Simulation summary

monoclinic TaNb6Mo2 (C2/m, #12), (100) slab, 4.9 Å thick / r2SCAN meta-GGA / workfunction: 3.52 eV